First-principles data

compound & space group & case & method & result \\
\hline
Sc3Ni2Cu & P-3m1 & - & LDA & D(E) averaged from about 0.4 eV below to about 0.4 eV above E_F 0.741 states/eV per atom \\
Ti₇W₅ & Cmmm & -1.5% (001) biaxial strain & PBEsol & average volume per atom 15.7 Å³ per atom \\